| Compound | Symmetry | Theory | Lattice parameter a [angstrom] | Lattice parameter c [angstrom] |
|---|---|---|---|---|
| ZrBrCl | P4/nmm | DFT (PBE) | 4.633 | 6.428 |